Compound	Symmetry	Case	Theory	Remark	Result
B2 YZn	Pm-3m	-	r2SCAN meta-GGA	doubtful: the average over energy may be far from the value at the Fermi level itself, and can even change the other way	DOS near E_F (about ±0.2 eV) 0.895 states/eV per atom
LiAgFeTe2	C2/m	-	GGA-PBEsol	not the ground state	DOS near E_F (about ±0.2 eV) 0.924 states/eV per atom; electron spin polarization in an energy window around E_F -68.44 %; highest spin moment of any atom 2.855 μ_B
TaWSSe3	P3m1, trigonal	(0001) in-plane biaxial strain of +1.5%	GGA-PBEsol	-	DOS near E_F (about ±0.2 eV) 0.436 states/eV per atom
MnFeNi	I4mm, tetragonal	-	GGA-PBEsol	doubtful	DOS near E_F (about ±0.2 eV) 1.222 states/eV per atom; mean Fermi speed 2.613 10⁵ m/s; electron spin polarization in an energy window around E_F -17.01 %; highest spin moment of any atom 1.696 μ_B
ordered Hf0.75Ti0.25N	Pm-3m, cubic	+2.4% strain applied along the [111] axis	r2SCAN meta-GGA	-	DOS near E_F (about ±0.2 eV) 0.358 states/eV per atom
1T-titanium(IV) selenide	-	(0001) in-plane biaxial strain of +2%	rev-vdW-DF2	doubtful: the average over energy may be far from the value at the Fermi level itself, and can even change the other way	DOS near E_F (about ±0.2 eV) 0.344 states/eV per atom
β-elemental tin	I41/amd, tetragonal	under biaxial strain of +3% in the (001) plane, other dimensions fixed	GGA-PBE	-	DOS near E_F (about ±0.2 eV) 0.546 states/eV per atom; mean Fermi speed 11.90 10⁵ m/s; energy relative to the unstrained structure 16.13 meV per atom; direction-averaged in-plane stress σ_ip (positive for tension) 2.852 GPa
YHF	F-43m, cubic	under 8 GPa pressure	r2SCAN meta-GGA	-	DOS near E_F (about ±0.2 eV) 0.360 states/eV per atom; mean Fermi speed 4.845 10⁵ m/s
CGeSi	Imma, orthorhombic	-	RPBE	-	DOS near E_F (about ±0.2 eV) 0.147 states/eV per atom
PtPd2NiSi4	P4mm, tetragonal	(001) in-plane biaxial strain of -3.6%	PW91	doubtful: the k-mesh, or the interpolation on it, may be too coarse	DOS near E_F (about ±0.2 eV) 0.285 states/eV per atom
W2TaSi6	Fmmm, orthorhombic	-	LAK	-	DOS near E_F (about ±0.2 eV) 0.243 states/eV per atom
TiReS4	P-6m2, hexagonal	-	r2SCAN meta-GGA	-	DOS near E_F (about ±0.2 eV) 0.683 states/eV per atom
Ti2WGe6	C222, orthorhombic	under biaxial strain of +3% in the (001) plane, other dimensions fixed	GGA-PBEsol	-	DOS near E_F (about ±0.2 eV) 0.339 states/eV per atom; energy relative to the unstrained structure 26.73 meV per atom; direction-averaged in-plane stress σ_ip (positive for tension) 8.827 GPa
Zr3VC4	Pm-3m, cubic	under biaxial strain of +2% in the (110) plane, other dimensions fixed	r2SCAN meta-GGA	-	DOS near E_F (about ±0.2 eV) 0.339 states/eV per atom; energy relative to the unstrained structure 17.03 meV per atom; direction-averaged in-plane stress σ_ip (positive for tension) 10.80 GPa
Si4GeC2Sn	Pm, monoclinic	under biaxial strain of +4.5% in the (100) plane, other dimensions fixed	GFN1-xTB (tight binding)	-	DOS near E_F (about ±0.2 eV) 0.305 states/eV per atom; energy relative to the unstrained structure 47.13 meV per atom; direction-averaged in-plane stress σ_ip (positive for tension) 9.169 GPa
Li2F	P-3m1, trigonal	-	SCAN	doubtful	DOS near E_F (about ±0.2 eV) 0.122 states/eV per atom
ZnPb3	Fm-3m, cubic	-	GGA-PBEsol	-	DOS near E_F (about ±0.2 eV) 0.444 states/eV per atom; mean Fermi speed 11.15 10⁵ m/s
CaIn2Si2	P4mm, tetragonal	-	GGA-PBEsol	doubtful	DOS near E_F (about ±0.2 eV) 0.148 states/eV per atom
RuCoAgAl	F-43m, cubic	-	r2SCAN meta-GGA	-	DOS near E_F (about ±0.2 eV) 0.653 states/eV per atom; mean Fermi speed 3.218 10⁵ m/s; electron spin polarization in an energy window around E_F -52.40 %; highest spin moment of any atom 1.716 μ_B
Sc2VN3	P-3m1, trigonal	uniaxially strained by +3.6% along [11-20], zero transverse strain	GGA-PBE	-	DOS near E_F (about ±0.2 eV) 0.294 states/eV per atom
CoNi2Si6	P-3m1	+0.75% biaxial strain in the (0001) plane	revPBE	-	DOS near E_F (about ±0.2 eV) 0.214 states/eV per atom; energy relative to the unstrained structure 1.583 meV per atom; direction-averaged in-plane stress σ_ip (positive for tension) 2.290 GPa
Ge2SiC	P3m1, trigonal	(0001) in-plane biaxial strain of +3%	r2SCAN meta-GGA	doubtful	DOS near E_F (about ±0.2 eV) 0.082 states/eV per atom
ZrVS3Se	P3m1	-	DFT-LDA	doubtful	DOS near E_F (about ±0.2 eV) 0.320 states/eV per atom; electron spin polarization in an energy window around E_F 59.42 %
ordered Ta0.5Nb0.5P	P3m1, trigonal	-	rSCAN	doubtful	DOS near E_F (about ±0.2 eV) 0.410 states/eV per atom